Calculated properties

compound  space group  case  functional  remark  result
Hg₃MgS₄  P4̄3m  -  r2SCAN+rVV10  -  density-of-states mass of the electrons 0.11 mₑ; density-of-states mass of the holes 2.79 mₑ; electrons' least distance to the next band, among the states near their edge 2.47 eV; electron mass in the lightest direction 0.12 mₑ; electron mass in the heaviest direction 0.12 mₑ; distance from the electrons' edge to the other spin's 0.00 eV
Ti2Zn2Al  I4/mmm  -  r2SCAN  -  volume 15.3 Å³/atom
MoYN₃  C2/c  -  r2SCAN+rVV10  -  shear modulus 44 GPa; Young's modulus 110 GPa
TaZnO₃  P1̄  -  r2SCAN  -  formation energy -2.39 eV/atom
Ge₈Se₇S  P1̄  -  r2SCAN+rVV10  -  lattice thermal conductivity in its best direction at 300 K by the Boltzmann equation in r2SCAN 6.68 W/(m K)
CrCuTeO₆  P2₁  temperature: 300  Boltzmann equation in PET-OMat, on a structure that the potential relaxed and DFT didn't  without scattering by electrons or spins; metallic, and in good metals electrons carry most of the heat; the lattice part leaves out scattering by electrons, so may be too high  lattice thermal conductivity along b at 300 K by the Boltzmann equation in a learned potential 6.39 W/(m K); lattice thermal conductivity along c at 300 K by the Boltzmann equation in a learned potential 6.43 W/(m K)
Sb4S3  R-3m  -  r2SCAN+D4  -  bulk modulus 32 GPa
InZr₄Ge₇  I4̄m2  -  r2SCAN  -  shear modulus 75 GPa; Young's modulus 185 GPa
CaB₂C₆  Fmm2  -  r2SCAN with the gap of HSE06, with independent particles  -  film's extinction coefficient k at 248 nm 0.77; film's refractive index n at 248 nm 1.51
(201)-oriented AlMn₃Sc₂ surface  C2  -  r2SCAN  -  surface energy 1.76 J/m2
Lu2Pd3Ga  P-3m1  -  r2SCAN  -  volume 18.1 Å³/atom
TiMn₂S₄  Cm  -  r2SCAN, with independent particles  -  film's extinction coefficient k at 365 nm 1.42; film's refractive index n at 365 nm 2.82